Q: What does HSE06 give for Sr6Cr2Ge3WO18 (space group P-3m1)?
A: The computed lowest direct bandgap is 3.21 eV.